Compound; Space group; Functional; Theoretical band-gap energy (incl. SOC) [eV]
Hf2AgZn6; P6/mmm, No. 191; r²SCAN; 0.00